Computed values

Formula; Symmetry; System; Method; Remark; Result
interstitial O in amorphous In-Ga-Zn oxide (In:Ga:Zn = 3:1:1); -; at a site where it rests at charge 0 as a peroxide ion, with O bonded to In at 2.23 Å, In at 2.26 Å, and O bonded to In at 2.08 Å, Ga at 2.14 Å; DFT-HSE06; "a learned potential made the glass; not checked against measurements, and a related check on crystals missed; the RPA puts such levels lower in energy; one site in one model"; (0/2−) charge transition level below the CBM 0.22 eV
N on O's site in amorphous InGaZnO4 (cooled at 270 K/ps); -; -; HISS; "a learned potential made the glass; not checked against measurements, and a related check on crystals missed; a single hole may be bound too weakly"; standard deviation over sites of the effective correlation energy U 0.58 eV
GeSi3; P-4m2; Fe on Si's site, an ordered alloy, on the 2g site with 2 Si + 2 Ge neighbours at a mean 2.38 Å; DFT-r2SCAN; -; "nearest-neighbour Fe–Si distance, charge state 0 2.36 Å; distance of the Fe atom from the lattice site, charge 0 0.04 Å"
SnF4(001); -; reaction Sn* + 4 F* + 2 CH4(g) → Sn vacancy + SnF2(CH3)2(g) + 2 HF(g) at a top Sn atom (originally bonded to 6 F), lateral cell area of 1.65 nm²; ωB97M-V//r2SCAN+rVV10; r2SCAN+rVV10 missed its lab check on which materials etch; overall reaction energy per atom removed 5.17 eV
amorphous SiO2 with 4.1 OH per nm²; -; "etch step (*O)2SiF2 + HF(g) + H2O(g) → (*O)SiF3 + *OH + H2O(g) (HF breaking the Si-O back bond, with H2O as the proton's relay; once the site has reacted with 1 HF), at a site where one Si atom starts bonded to F at 1.57, F at 1.57, O at 1.61, O at 1.61 Å, 1.45 nm² cell"; ωB97M-V//r2SCAN+rVV10; "r2SCAN+rVV10 missed its lab check on barriers; one patch of a glass that a learned potential made; one site of one small amorphous model; the surface is metastable, as it has a lower form"; "activation energy Ea, referenced to the adsorbed state 0.87 eV; TS energy relative to separated reactants -0.38 eV; barrier for the reverse step, starting from the adsorbed products 0.93 eV"
an isolated pair of neutral I and Au atoms; -; lowest electronic state found, head-on collision, by centre-of-mass energy; scalar-relativistic CCSD(T); not checked against measurements; "minimum internuclear distance at a collision energy of 1000 eV 0.776 Å; minimum internuclear distance at a collision energy of 3000 eV 0.570 Å"
oxidation of Ge(SiH3)(OH)2–SiH3 (SiGe model cluster) at the Ge–Si bond by CH3COOOH(aq); -; 3 additional explicit water molecules, 1 M etchant, stepwise oxidation; ωB97M-V/C-PCM//B3LYP-D4; "this method missed its lab check; ωB97M-V's barriers for Ge and SiGe are far above those from measured etch rates"; "Gibbs free energy of activation ΔG‡ at 25 °C for the greatest climb from the reactants or any previously reached minimum 79.2 kJ/mol; lg(k/s⁻¹) per bond from Eyring theory at 25 °C and c(etchant) = 1 mol/L -1.1"
cubic scandium oxide; No. 206; V_Sc–V_O, charge-state-specific ground-state geometry; DFT-r2SCAN; not checked against measurements; "relaxation volume for q = -1, EF at the VBM 5.1 Å³; Ω_rel for q = -1 with EF at the conduction-band minimum 3.8 Å³; lowest (most negative or least positive) strain derivative of the formation energy among defect orientations, (001) biaxial tension, charge state -1, Fermi level at the valence band maximum -88 meV/%; (dE_f/dε_∥)_max over orientations, (001) biaxial strain, tension positive, q = -1, EF = E_VBM -52 meV/%; rate of change of the formation energy with uniaxial-stress tensile strain along [110], q = -1, Fermi energy at the valence band edge, lowest value over orientations -69 meV/%; maximum strain derivative of the defect formation energy over orientations, uniaxial tension along [110], charge state -1, Fermi level at the VBM 29 meV/%"
orthorhombic hafnium oxide; No. 29; point defect V_O, charge -1, spin 1/2, on the O site with 4 Hf at a mean 2.18 Å, about C1 symmetry, nucleus: Hf with 6 O at 2.08 to 2.40 Å, with the most spin; DD-PBE0 on HSE06 geometries; "hardly checked against measurements for such a metal; the electron may be partly the host's own; the orbital term is left out, and may be large; the isotropic part lacks core polarization"; "isotropic component of the ¹⁷⁷Hf hyperfine tensor -8.13 MHz; axial part (A∥ − A_iso)/2 of the ¹⁷⁷Hf hyperfine tensor 4.67 MHz"
pristine Ru(0001); -; "reaction CoCp(CO)2 → Co(C5H5)(CO)* + CO* (CoCp(CO)2 = dicarbonyl(cyclopentadienyl)cobalt) at a full inhibitor layer of acetylacetone (enol) (bound by Hacac → C5H7O2* + ½ H2; 2.5 per nm²), less one molecule per cell,, surface cell area 1.57 nm², p = 10 Pa"; transition-state theory on r2SCAN+rVV10; "not checked against measurements; from a constrained structure, not a true saddle; with estimated vibrations"; "log10 of the reverse rate constant in s⁻¹ at 250 °C 7.6; decadic logarithm of the reaction probability per incident molecule at 250 °C 0.0"
amorphous In-Ga-Zn-O (In:Ga:Zn = 1:1:2); -; hydroxyl's H at interstitial H (charge +1); LAK on r2SCAN geometries; "such values missed their lab check, which had only other elements; a learned potential made the glass; some sites include a lasting rearrangement of the glass"; average absolute value of C_Q(²H) across the 6 O–H sites whose O has 1 In and 2 Zn bonded neighbors 0.246 MHz
the gas-phase reaction SiBrI3 → SiBrI2 + I; -; -; CCSD(T)//PBE0-D3(BJ); -; enthalpy of reaction at 298 K 275.5 kJ/mol
Cl-terminated Si(100)-(2×1) (one Cl per dimer atom); -; "etch step (*Ge)(*Si)(*SiCl)SiCl + HCl(g) → (*Si)(*SiCl)SiCl2 + *GeH (HCl breaking the Si-Ge back bond; Ge in place of one of the site's Si neighbours), periodic slab with a lateral area of 1.18 nm²"; transition-state theory on HSE06-D3(BJ)//r2SCAN+rVV10 with a ωB97M-V cluster correction; r2SCAN+rVV10 missed its lab check on barriers; "log10 of the reaction rate per free site in s⁻¹ from the gas phase at 1 Torr and 25 °C -25.8; log10 of the reaction rate per free site in s⁻¹ from the gas phase at 1 Torr and 250 °C -13.5; log10 of the reaction rate per free site in s⁻¹ from the gas phase at 1 Torr and 600 °C -6.8; log10 k (k in s⁻¹, reaction from the adsorbed state, 25 °C) -19.5"
one Cl atom + pristine 1L-WS2 (1H phase, no substrate); -; -; transition-state theory on HSE06-D3(BJ) on r2SCAN+rVV10 geometries; "not checked against measurements; the atom probably desorbs more easily than it passes; rough, by a factor of ten or more; no tunnelling"; "log10 of the rate constant in s⁻¹ for crossing the barrier through the sheet from the landing site at 25 °C -131.3; log10 of the rate constant in s⁻¹ for crossing the barrier through the sheet from the landing site at 400 °C -52.2"
the reaction SiCl2CH2CHCH2* → SiClCH2CHCH2* + Cl* on Ni/Si-terminated NiSi(111); -; -; optB88-vdW//rev-vdW-DF2; the same calculation in rev-vdW-DF2 missed its lab check; intrinsic activation energy of the surface step, from the adsorbed reactant 0.19 eV
hydrogenated amorphous SiCN with 39 atomic percent hydrogen (simulated as Si36N22C28H54); -; reaction Si-CH3 + HF → Si-F + CH4 of one molecule with one Si-CH3 bond, at a typical Si–C linkage of 1.86 Å, target Si bonded to 3 N and 1 C, leaving C to 3 H and 1 Si, with Si–C–X angles of 109°, 112° and 113°; r2SCAN on r2SCAN+rVV10 geometries; "not checked against measurements; the glass is a bond-switching model"; energy of the pre-reaction complex relative to the gas-phase molecule and the bare glass -0.37 eV
gas-phase dissociative ionization e⁻ + InMe(acac) → In(acac)⁺ + CH3 + 2 e⁻; -; acac: acetylacetonato; ωB97M-V//ωB97X-D3(BJ); not checked against measurements; reaction threshold energy from thermochemistry at 0 K 8.57 eV
organosilicate glass (SiCOH) with CH2 as a quarter of its bridges (modelled as Si32C16O48H32); -; one Ne atom, at one cell's bottleneck, in a ring of 8 Si, 2 C and 6 O atoms, centred 1.51 Å from the nearest atom of the undisturbed glass, closest contact Ne to H 2.34 Å; PBE0-D3(BJ) on r2SCAN+rVV10 geometries; "not checked against measurements; the glass is a bond-switching model"; "gas permeation barrier, taken as the maximum insertion energy along the easiest path through the glass with respect to the free gas 0.28 eV; activation energy for diffusion, from the most stable site to the top of the easiest path through the glass 0.35 eV"
SiHBrI⁺ + I + 2e⁻ channel in electron ionization of gaseous SiHBrI2; -; -; r2SCAN-D4//ωB97X-D3(BJ); not checked against measurements; reaction threshold energy from thermochemistry at 0 K 10.50 eV
the reaction AlH2(Me-amd)* → AlH(Me-amd)* + H* on Rh(111); -; Me-amd: N,N'-dimethylacetamidinate; harmonic transition-state theory on optB88-vdW//rev-vdW-DF2; "the same calculation in rev-vdW-DF2 missed its lab check on barriers; a bond is so stretched that an adsorbate may be little more than its pieces; the path may not begin at the reactant's pose; no saddle was found on the path"; "log10(k1/s⁻¹), forward step, T = 200 °C 13.0; log10(k1/s⁻¹), forward step, T = 300 °C 13.1; log10(k1/s⁻¹), forward step, T = 400 °C 13.1"
amorphous oxide of Ga and Zn in the atomic ratio 1:1; -; "O atom (neighbours Ga at 1.90 Å (which has 4 O), Ga at 1.91 Å (3 O), Zn at 2.04 Å (4 O), Zn at 2.30 Å (5 O); 2.41 Å from the defect) at an O vacancy (charge +1; the missing O was bonded to 2 Ga and 1 Zn; nearest metals Ga at 1.6 Å, Zn at 2.6 Å, Ga at 2.7 Å, Ga at 3.1 Å and Zn at 3.2 Å)"; DFT-r2SCAN; "not checked against measurements; a learned potential made the glass; this form is never the stable one in HSE06"; "¹⁷O isotropic hfcc -98.0 MHz; principal ¹⁷O hyperfine coupling constant of smallest magnitude -88.0 MHz; ¹⁷O hyperfine tensor eigenvalue of second-largest magnitude -88.0 MHz; ¹⁷O HFC tensor principal value of greatest magnitude -119 MHz"
Ge-doped GaN (P63mc, 2.08% of Ga sites substituted, 9.2×10²⁰ cm⁻³); -; neutral dopants arranged periodically, fixed undoped r2SCAN cell, without spin-orbit interaction; HSE06 on r2SCAN geometries; not checked against measurements; "no. of mobile electrons per dopant atom 1; theoretical band gap Eg of the undoped host 3.197 eV"
vacant O site with 2 neighboring Hf exchanged for 2 La near the boundary between an amorphous HfO2 film and the underlying amorphous In2O3; -; 1.0 angstroms inside the HfO2 (amorphous) from interface 1; HISS; "one site in one model; the same calculation in HSE06 missed its lab check"; +2/0 trap level above the valence band edge of amorphous In2O3 1.79 eV
gas-phase reaction BCl3(OMe2) → BCl3 + Me2O; -; -; a collision-limit estimate on r2SCAN-D4//PBE0-D3(BJ); "not checked against measurements; at the collision or kT/h limit"; log10 of the upper limit to the high-pressure-limit rate constant (s⁻¹) at 200 °C 13.0
Ga-As scission by HOAc (aqueous, GaAs modeled as the cluster Ga(OH)2(H2O)-AsH2); -; with 3 extra explicit water molecules and 1 M etchant, route where the new group first attaches to the metal; ωB97M-V/SMD//B3LYP-D4; "this method missed its lab check; the change with temperature is unreliable; a lower path may exist; the metal has fewer neighbors than in many solids, so may react far more easily than its film; the metal may hold too few waters; ωB97M-V's barriers on metals are below measured ones"; "Gibbs free energy of activation ΔG‡ at 80 °C for the greatest climb from the reactants or any previously reached minimum 101.4 kJ/mol; lg(k/s⁻¹) per bond from Eyring theory at 80 °C and c(etchant) = 1 mol/L -2.1"
polar orthorhombic (Pca21) Hf0.5Zr0.5O2 with Y on 6.25% of the cation sites, compensating vacancies on 1.56% of the O sites and uncompensated vacancies on 3.12% of the O sites; -; stress-free, one quasi-random Hf15Zr15Y2O61 cell, single domain, axis 1 the long one and 3 along the polarization as counted from fluorite; DFT-r2SCAN; not checked against measurements; "elastic constant C11 338 GPa; elastic constant C22 371 GPa; elastic constant C33 362 GPa; elastic constant C23 124 GPa; elastic constant C13 106 GPa; elastic constant C12 136 GPa"
zinc-blende GaAs; F-43m; Si on Ga's site next to a vacancy of As, net spin 1 μB at charge +1 and 0 μB at charge 0; HISS; "one charge is never the lowest (negative U); such values missed their lab check"; free-to-bound emission linewidth at 0 K (electron capture in charge state +1) 0.21 eV
reaction Cu(Cp)* + O* → Cu* + cyclo[CH(O)CHCHCHCH]* on Cu(111); -; -; RPBE//rev-vdW-DF2; this method puts whole depositions too far uphill; reaction energy for separately adsorbed reactants and products 1.36 eV
a-Si3N4 slab terminated by NH2 (4.3 nm⁻²) and NH (4.3 nm⁻²); -; reaction NH2* + butanal → N=C4H8* + H2O, lateral cell area: 1.16 nm²; optB88-vdW//r2SCAN+rVV10; "not checked against measurements; its edge-sharing tetrahedra may be unusually reactive; one patch of a glass that a learned potential made; the slab has a lower form"; "reaction energy from the separated reactants to the adsorbed products -0.54 eV; reaction energy between isolated reactants and isolated products 0.04 eV; energy required to desorb the gaseous product 0.58 eV"
amorphous oxide of In and Zn in the atomic ratio 2:1; -; "In atom (bonded to 6 O; 3.78 Å from the defect) at interstitial H (charge -1; as a hydroxyl; nearest metals Zn at 2.5 Å, Zn at 2.6 Å, In at 2.6 Å, In at 2.6 Å and In at 2.8 Å)"; LAK on r2SCAN geometries; "such values missed their lab check, which had only other elements; a learned potential made the glass; it may ionize in a larger cell; metals trap two of the electrons, and in HSE06 such forms are almost never as stable as charge +1; includes a lasting rearrangement of the glass"; ¹¹⁵In C_Q -182 MHz
interstitial H in non-crystalline Ga2O3; -; 180-atom model no. 6; HSE06 (relaxed in HSE06); "a learned potential made the glass; the activation energy is too high, to judge by measurements"; percolation threshold energy for long-range hopping above the most stable site, charge state +1 1.66 eV
zinc blende Al0.83Sc0.17N with Lu on 4.17% of the cation sites; -; stress-free, one quasi-random Al38Sc8Lu2N48 cell; HSE06 on r2SCAN+rVV10 geometries; not checked against measurements; ΔE relative to wurtzite 86.8 meV per formula unit